In2AsSb (space group P3m1) by MS2 (remark: doubtful: it includes the strain energy of another functional's geometry) -> formation energy from the elements -0.1 eV/atom
Sr2ZrTiO6 (space group P4/mmm) by PBEsol -> formation energy from the elements -3.3 eV/atom
orthorhombic Ag5In3Sn4 (space group Pmm2) by PET-OMat-S (machine-learned potential) -> formation energy from the elements 0.0 eV/atom
trigonal InGaN2 (space group P3m1) by PET-MAD-S 1.6 (machine-learned potential) -> formation energy from the elements -0.3 eV/atom
cubic Sc3BBi (space group Pm-3m) by PET-OMat-S (machine-learned potential) -> formation energy from the elements -0.6 eV/atom
trigonal In5BN6 (space group P3m1) by PET-OMAD-S (machine-learned potential) -> formation energy from the elements 0.1 eV/atom
monoclinic TiWAl2Co2 (space group Pm) by AM05 (remark: doubtful: it includes the strain energy of another functional's geometry) -> formation energy from the elements -0.3 eV/atom
LiTlCl3 (space group Fm-3m) by PBEsol -> formation energy from the elements -0.9 eV/atom
Al2AsP (space group F-43m) by PET-OMAD-S (machine-learned potential) -> formation energy from the elements -0.5 eV/atom
rhombohedral ScBiAl2O6 (space group R32) by PBEsol (remark: doubtful: it includes the strain energy of another functional's geometry) -> formation energy from the elements -2.7 eV/atom
rhombohedral Rb2TeCl3I3 (space group R3m) by PBE (remark: doubtful: it includes the strain energy of another functional's geometry) -> formation energy from the elements -1.3 eV/atom
orthorhombic NaLaZr2O6 (space group Amm2) by r²SCAN+D3(BJ)-ATM -> formation energy from the elements -3.5 eV/atom